Within r2SCAN+rVV10, an I atom (in I3Ti; bonded to Ti, and to 3 W of the surface; one of 2 alike) of reacted TiI4 (split into I3Ti (on W) and I (on W)) on clean W(110) (coverage 0.88 per nm²) (remark: other products may be lower) is found to have an I–Ti bond length of 3.06 angstrom, a shortest I–W bond length to the surface of 2.88 angstrom, a longest I–W bond length to the surface of 3.05 angstrom and a perpendicular height above the outermost heavy atom of the adsorbate-free substrate of 2.4 angstrom.